compound & symmetry & case & method & remark & result \\
\hline
amorphous In-Ga oxide (In:Ga = 1:1) & - & In atom (bonded to 5 O; 3.87 Å from the defect) at interstitial H (charge +1; as a hydroxyl; nearest metals Ga at 2.4 Å, In at 2.7 Å, Ga at 3.0 Å, Ga at 3.0 Å and In at 3.1 Å) & LAK on r2SCAN geometries & such values missed their lab check, which had only other elements; a learned potential made the glass & C_Q (e²qQ/h) of ¹¹⁵In -171 MHz \\
β-Si3N4(0001) passivated by 6.0 NH2 and 6.0 NH per nm² & - & etch step (*N)SiF3 + NH3(g) → *NH + SiF3(NH2)(g) (NH3 breaking the last Si-N back bond; once the site has reacted with 2 HF), A = 1.50 nm² per surface cell & HSE06-D3(BJ)//r2SCAN+rVV10 & not checked against measurements & adsorption energy before reaction (negative if bound) -0.62 eV; net reaction energy including product desorption, relative to the separated reactants 0.20 eV; most favorable ΔE_r among the sites examined, with reactants and products both at infinite separation 0.06 eV \\
indium gallium oxide (amorphous, 2 In per 1 Ga) & - & O atom (bonded to 1 In and 2 Ga; 3.87 Å from the defect) at interstitial H (charge -1; as a hydroxyl; nearest metals In at 2.5 Å, Ga at 2.5 Å, In at 2.6 Å, In at 2.6 Å and In at 2.9 Å) & HSE06 on r2SCAN geometries & such values missed their lab check; a learned potential made the glass; it may ionize in a larger cell; metals trap two of the electrons, and in HSE06 such forms are almost never as stable as charge +1; includes a lasting rearrangement of the glass & ¹⁷O quadrupole coupling C_Q (eQV_zz/h) 4.44 MHz \\
gas-phase ion-pair formation e⁻ + BH2(iPr) → BH2⁻ + iPr⁺ + e⁻ & - & - & CCSD(T)//ωB97X-D3(BJ) & not checked against measurements; a ground state's spin is unsure & thermochemical reaction threshold ΔE(0 K) 11.33 eV \\
aluminum antimonide (AlSb) & F-43m & Hf-for-Al substitution (HfAl) & DD-RSH-CAM & - & minimum Hf–Sb interatomic distance in charge state +1 2.79 Å; off-center distance of the Hf dopant, charge state +1 0.13 Å; minimum Hf–Sb interatomic distance in charge state 0 2.79 Å; off-center distance of the Hf dopant, charge state 0 0.02 Å; minimum Hf–Al interatomic distance in charge state -1 2.86 Å; off-center distance of the Hf dopant, charge state -1 2.43 Å \\
ScF3(100) surface at a six-coordinate site & - & reaction Sc* + 3 F* + 2 CH4(g) → Sc vacancy + ScF(CH3)2(g) + 2 HF(g) at a top Sc atom (originally bonded to 6 F), A = 1.62 nm² per surface cell & ωB97M-V//r2SCAN+rVV10 & r2SCAN+rVV10 missed its lab check on which materials etch; includes a rearrangement of the surface; the vacancy's form may be peculiar to r2SCAN+rVV10 & total reaction energy per atom removed 9.81 eV \\
non-crystalline In–Ga–Zn oxide with [In]:[Ga]:[Zn] = 1:3:2 & - & O atom (bonded to 1 In, 1 Ga and 1 Zn at 1.83 to 2.16 Å), non-defective cell, melt-quench realization 2 & r2SCAN with semicore states & such values missed their lab check; a learned potential made the glass & ¹⁷O quadrupole coupling C_Q (eQV_zz/h) 4.67 MHz \\
dissociation of adsorbed acac into adsorbed CH3C(O)CHC(CH2)O and H on Mo(111) & - & acac: acetylacetonate & r2SCAN+rVV10//rev-vdW-DF2 & not checked against measurements & reaction energy with each species adsorbed separately -0.50 eV \\
interstitial H in amorphous In-Ga-Zn oxide (In:Ga:Zn = 2:1:3) & - & 162-atom sample no. 3 & r2SCAN + transition-state theory & a learned potential made the glass; the activation energy is too high, to judge by measurements & log10 of the defect diffusivity in cm²/s, charge +1, 100 °C -15.9; log10 of the defect diffusivity in cm²/s, charge +1, 200 °C -12.8; log10 of the defect diffusivity in cm²/s, charge +1, 300 °C -10.7; log10 of the defect diffusivity in cm²/s, charge +1, 400 °C -9.3 \\
gas-phase reaction GeCl2 → GeCl + Cl & - & - & r2SCAN-D4//PBE0-D3(BJ) & - & BDE at 298 K 401.0 kJ/mol \\
free pair of neutral gold and lead atoms & - & pair energy minus the sum of the isolated-atom energies, lowest state found & scalar-relativistic Hartree-Fock & not checked against measurements & V(r = 0.45 Å) 8380.9 eV; V(r = 0.5 Å) 5844.8 eV; V(r = 0.6 Å) 3096.2 eV; V(r = 0.7 Å) 1764.0 eV; V(r = 0.8 Å) 1047.0 eV; V(r = 0.9 Å) 643.5 eV \\
intermetallic Ca3Ga5 & Cmcm & r2SCAN-relaxed structure, a < b < c & r²SCAN & - & ballistic conductance per unit area across the (001) plane 0.185 ×10¹⁵ S/m²; ballistic conductance per unit area across the (100) plane 0.337 ×10¹⁵ S/m²; ballistic conductance per unit area across the (010) plane 0.152 ×10¹⁵ S/m²; ballistic conductance per unit area across the (110) plane 0.315 ×10¹⁵ S/m²; ballistic conductance per unit area across the (101) plane 0.328 ×10¹⁵ S/m²; ballistic conductance per unit area across the (011) plane 0.166 ×10¹⁵ S/m² \\
B solute at the Ru(0001)∥bcc-Ta(110) CSL interface & - & solute coverage 1 atom per 0.76 nm², 6:5 coincidence cell, 19.5° rotation, Ta strained 0.2% and -1.8% & r²SCAN & not checked against measurements; an idealized interface, with no sites tried inside the Ta; the conductor would break within itself first & energy to move a solute from an interstitial site in bulk Ru to the Ru fracture surface (negative if bound) -1.13 eV \\
interstitial O in amorphous In-Ga-Zn-O with an In:Ga:Zn atomic ratio of 1:2:1 & - & site with a peroxide configuration at q = 0, O–Ga = 1.87 Å and O–Zn = 2.22 Å on one O, O–Zn = 1.96 Å and O–In = 2.15 Å on the other & HSE06 (relaxed in HSE06) & a learned potential made the glass; not checked against measurements, and a related check on crystals missed; the RPA puts such levels lower in energy; one site in one model & (0/−2) transition level below the conduction band 1.04 eV \\
AlH3(N(CH3)3) adsorbed on Al-terminated θ-CuAl2(001) precovered with 1.1 acac per nm² & - & 1.83 nm² cell, acac: acetylacetonate & r2SCAN+rVV10//rev-vdW-DF2 & the same calculation in rev-vdW-DF2 missed its lab check on clean surfaces; the clean surface's cell may differ in width & shift in adsorption energy vs. the clean surface (positive if weaker) 0.14 eV \\
wz-GaN:Zn,Si with 16.7% Zn and 16.7% Si as percentages of all cation sites & - & zero stress, one Ga32Zn8Si8N48 special quasirandom structure (SQS), single-domain & r2SCAN+rVV10 & this method missed its lab check & d33 2.6 pm/V; d31 -1.4 pm/V; d15 -3.1 pm/V; d33,f piezo coefficient of a clamped thin film (c-axis direction) 1.88 pm/V \\
α-quartz silicon dioxide & - & Sn–Li defect pair (Sn_{Si}–Li_{i}), defect charge of +1 & r²SCAN & - & O Bader charge (mean of 2 atoms, 1.4 Å from defect centre) -1.46 e; Si Bader charge (mean of 2 atoms, 2.8 Å from defect centre) 3.22 e; O Bader charge (mean of 2 atoms, 2.9 Å from defect centre) -1.40 e; O Bader charge (mean of 2 atoms, 3.2 Å from defect centre) -1.63 e; O Bader charge (mean of 2 atoms, 3.6 Å from defect centre) -1.62 e; Si Bader charge (mean of 2 atoms, 3.8 Å from defect centre) 3.22 e \\
clean NiSi(010) (Pnma setting, b the shortest axis) & - & surface Si atom (bonded to 4 Ni and Si, and to F of the adsorbate; 0.1 Å above the adsorbate-free surface's top heavy atom; one of 2 alike) beside reacted WF6 (split into F5W (on Si) and F (on Si)), adsorbate coverage of 0.89 per nm² & PBEsol ΔSCF on r2SCAN+rVV10 geometries & its lab check passed, but had no case like this; the thin slab distorts; the surface is metastable, as it has a lower form; other products may be lower & Si 2p3/2 binding energy (referenced to the Fermi level, calibrated to one measured line) 100.16 eV; binding energy offset of the silicon 2p3/2 photoemission peak from the substrate's own peak 0.40 eV \\
amorphous indium gallium oxide (In:Ga = 3:1 in atomic ratio) with interstitial hydrogen & - & 32 sites able to capture electrons sampled, E_F − E_CBM = 0 & HSE06 & a learned potential made the glass & fraction of sites for which q = +1 is the stable charge state 100 % \\
conversion of H2O and SiF(OH)(OSiH3)2 to HF and Si(OH)2(OSiH3)2 in an aqueous medium & - & undissociated solutes at 1 mol L⁻¹ in pure water, no explicit solvent molecules & DLPNO-CCSD(T)/CBS//B3LYP-D4 plus ωB97M-V/SMD solvation & checked against only a few measurements; the continuum hydrates HF too weakly & free-energy change ΔG from reactants to products at 25 °C 32.2 kJ/mol \\
WHF4 + F⁺ + 2e⁻ channel in the electron ionization of gas-phase WHF5 & - & - & ωB97M-V//ωB97X-D3(BJ) & not checked against measurements & thermochemical reaction threshold ΔE(0 K) 21.65 eV \\
gas-phase reaction Ti(NMe2)4 + H2 → TiH(NMe2)3 + HNMe2 & - & - & ωB97M(2)//PBE0-D3(BJ) & not checked against measurements & ΔH(298 K) of reaction 88.8 kJ/mol \\
the aqueous cleavage of the Ge-Si bond of Ge(OSiH3)(SiH3)2-SiH3 (a cluster model of SiGe under its native oxide) by F⁻ & - & 3 further explicit waters, etchant at 1 mol/L, associative path & PBE0-D3(BJ)/SMD//B3LYP-D4 & this method missed its lab check; in ωB97M-V/SMD it lies below a neighboring minimum, so is no barrier from that side & Gibbs energy of the second transition state relative to the separated reactants (Ge-O forms and Ge-Si breaks, 25 °C) 143.1 kJ/mol \\
the gas-phase protolysis SiF4 + CH3OH → SiF3OCH3 + HF & - & - & PBE0-D3(BJ)//ωB97X-D3(BJ) & the same calculation in ωB97M-V missed its lab check on activation energies & H(TS) − H(separated reactants) at 298 K on the singlet (S = 0) surface 71.5 kJ/mol \\